{"formula": "fluorite CaF2", "case": "-0.5% uniaxial strain along [111]", "xc": "mBJ", "mean electron effective mass [m_e]": 3.30}